DFT results

monoclinic BaSc2F8 (C2/m, monoclinic), conduction electrons; HSE06 with spin–orbit coupling (remark: The electrons are so heavy that they may hop rather than move in bands, which the calculation assumes); S at carrier concentration 1e+18 cm⁻³ and T = 900 K -850 μV K⁻¹; S at carrier concentration 1e+19 cm⁻³ and T = 900 K -652 μV K⁻¹; S at carrier concentration 1e+20 cm⁻³ and T = 900 K -453 μV K⁻¹; S at carrier concentration 1e+21 cm⁻³ and T = 900 K -255 μV K⁻¹
beta-bismuth fluoride, at 300 K; r²SCAN; median heat-carrier MFP 5.4 nm; thermal-conductivity-weighted median phonon group velocity 2.0 km s⁻¹; median τ of heat-carrying phonons 2.5 ps
hexagonal magnesium imide (P6/m, hexagonal); r²SCAN (remark: without LO-TO splitting); highest optical phonon frequency at Γ 3463 cm-1
hexagonal La3LuBeS7 (P6_3, hexagonal), at 300 K; r²SCAN; cubic force at classical thermal amplitudes (% of harmonic) 17; Γ_4ph as a percentage of Γ_total for heat-carrying phonons 5; percentage of κ_lat carried by phonon coherences 11
tetragonal germanium monophosphide; r²SCAN; superconducting gap Δ 0.024 meV; London length λL 28 nm; ξ 9900 nm; γ (with electron-phonon mass enhancement) 1.3 mJ/(K² mol of formula units); total DOS at the Fermi level (both spins) 0.20 per eV per atom; intraband plasma frequency Ωp 8.2 eV
rhombohedral In3SnO6 (R-3, rhombohedral); r²SCAN; E_f -1.7 eV/atom
SrMn3(PO4)3 (Imma), at 600 K; r2SCAN+U; lattice thermal conductivity along the a axis 2.1 W/(m·K); κph ∥ b 1.7 W/(m·K); lattice thermal conductivity along the c axis 2.4 W/(m·K)
rhombohedral MnSnF6 (R-3, rhombohedral); r2SCAN+U and HSE06; optical permittivity ε_opt 2.13; lattice contribution to the permittivity ε_latt 3.43; RI 1.46; birefringence magnitude 0.013; sub-bandgap reflectance 0.035; electronic polarisability 7.55 Å³ per formula unit